Simulation summary

We ran r²SCAN on ScMgRuH6 (F-43m) and found that its density of H s states at the Fermi level is 0.039 per eV per atom of any kind.
We ran r²SCAN on LiMgPdH6 (F-43m) and found that its density of H s states at the Fermi level is 0.104 per eV per atom of any kind.
We ran r²SCAN on K2LiMgH6 (Fm-3m) and found that its density of H s states at the Fermi level is 0.272 per eV per atom of any kind.
We ran r²SCAN on Na2MgCuH6 (Fm-3m) and found that its density of H s states at the Fermi level is 0.106 per eV per atom of any kind.
We ran r²SCAN on LaRuCdH6 (F-43m) and found that its density of H s states at the Fermi level is 0.071 per eV per atom of any kind.
When NaPd2H2 (R-3m) is calculated with r²SCAN, the density of H s states at the Fermi level is 0.047 per eV per atom of any kind.
When PtH (P63/mmc) is calculated with r²SCAN, the density of H s states at the Fermi level is 0.029 per eV per atom of any kind.